{"formula": "amorphous SiO2 with an OH coverage of 4.1 nm⁻²", "case": "etch step (*O)3Si(OH) + HF(g) + NH3(g) → (*O)2SiF(OH) + *OH + NH3(g) (HF breaking the Si-O back bond, with NH3 as the proton's relay), at a site where one Si atom starts bonded to O at 1.60, O at 1.63, O at 1.64, O at 1.64 Å, 1.45 nm² cell", "xc": "r2SCAN+rVV10", "remark": "this method missed its lab check on barriers; a higher saddle may lie on the way; one patch of a glass that a learned potential made; one site of one small amorphous model; the saddle covers only a later part of the step; the surface is metastable, as it has a lower form", "intrinsic activation energy (relative to the adsorbed reactant) [eV]": 0.77, "TS energy relative to separated reactants [eV]": -1.06}